At the GGA-PBEsol level, the Hf-Ag-Zn compound HfAgZn4 (P4/mmm, tetragonal) shows a resistivity times mean free path, ρλ (in the basal plane) of 9.312 10⁻¹⁶ Ω m², a resistivity times mean free path, ρλ (along c) of 21.20 10⁻¹⁶ Ω m², a Poisson's ratio (Hill average) of 0.297, a longitudinal speed of sound in a polycrystal of 4.293 km/s, a transverse speed of sound in a polycrystal of 2.309 km/s and an elastic Debye temperature of 308.6 K.
According to GGA-PBEsol, Ru2Si (I4/mmm) (on the lattice of Pt2Si) has a resistivity times mean free path, ρλ (in the basal plane) of 4.762 10⁻¹⁶ Ω m² and a resistivity times mean free path, ρλ (along c) of 5.988 10⁻¹⁶ Ω m².
According to GGA-PBEsol, the Ba-Cu-Sn compound BaCuSn (P6_3/mmc, hexagonal) has a resistivity times mean free path, ρλ (in the basal plane) of 11.43 10⁻¹⁶ Ω m², a resistivity times mean free path, ρλ (along c) of 49.85 10⁻¹⁶ Ω m², a Poisson's ratio (Hill average) of 0.330, a longitudinal speed of sound in a polycrystal of 3.347 km/s, a transverse speed of sound in a polycrystal of 1.687 km/s and an elastic Debye temperature of 183.5 K.
According to GGA-PBEsol, Ca2GePSn2 (P4mm, tetragonal) has a resistivity times mean free path, ρλ (in the basal plane) of 19.20 10⁻¹⁶ Ω m², a resistivity times mean free path, ρλ (along c) of 40.74 10⁻¹⁶ Ω m², a Poisson's ratio (Hill average) of 0.268, a longitudinal speed of sound in a polycrystal of 4.058 km/s, a transverse speed of sound in a polycrystal of 2.286 km/s and an elastic Debye temperature of 256.4 K.
According to GGA-PBEsol, the Mo-Ru-Cu compound MoRu3Cu2 (P4/mmm, tetragonal) has a resistivity times mean free path, ρλ (in the basal plane) of 4.403 10⁻¹⁶ Ω m², a resistivity times mean free path, ρλ (along c) of 9.366 10⁻¹⁶ Ω m², a Poisson's ratio (Hill average) of 0.343, a longitudinal speed of sound in a polycrystal of 5.775 km/s, a transverse speed of sound in a polycrystal of 2.823 km/s and an elastic Debye temperature of 399.9 K.
At the SOGGA11 level, ordered Sr0.5Ca0.5 (R-3m, rhombohedral) shows a resistivity times mean free path, ρλ (in the basal plane) of 14.63 10⁻¹⁶ Ω m² and a resistivity times mean free path, ρλ (along c) of 14.58 10⁻¹⁶ Ω m².
At the GGA-PBEsol level, AsNbP (P4/nmm, tetragonal) shows a resistivity times mean free path, ρλ (in the basal plane) of 11.03 10⁻¹⁶ Ω m², a resistivity times mean free path, ρλ (along c) of 19.37 10⁻¹⁶ Ω m², a Poisson's ratio (Hill average) of 0.300, a longitudinal speed of sound in a polycrystal of 5.977 km/s, a transverse speed of sound in a polycrystal of 3.196 km/s and an elastic Debye temperature of 423.4 K.
According to GGA-PBEsol, the Cu-Ni-In compound CuNiIn3 (P3m1, trigonal) has a resistivity times mean free path, ρλ (in the basal plane) of 13.94 10⁻¹⁶ Ω m², a resistivity times mean free path, ρλ (along c) of 20.21 10⁻¹⁶ Ω m², a Poisson's ratio (Hill average) of 0.310, a longitudinal speed of sound in a polycrystal of 4.210 km/s, a transverse speed of sound in a polycrystal of 2.209 km/s and an elastic Debye temperature of 281.0 K.